When the reaction IrCp(CO)2(g) + 2 Al(CH3)3(g) → IrAl(s) + Al(CH3)2Cp(g) + C2H4(g) + 2 CO(g) + 2 CH4(g) is calculated with r²SCAN+rVV10//rev-vdW-DF2 (remark: this method missed its lab check, putting depositions too far uphill), the ΔE_elec of reaction is -1.38 eV, the reaction Gibbs energy at 200 °C with all gaseous species at partial pressures of 1 bar is -2.96 eV, the reaction Gibbs energy at 300 °C with all gaseous species at partial pressures of 1 bar is -3.28 eV and the reaction Gibbs energy at 400 °C with all gaseous species at partial pressures of 1 bar is -3.58 eV.
When SiI3 adsorbed on Cu(111) is calculated with rev-vdW-DF2 (remark: this method missed its lab check; some starts fell apart, so it may be short-lived), the formation energy referenced to gas-phase HI, SiH4 and H2 is -3.72 eV.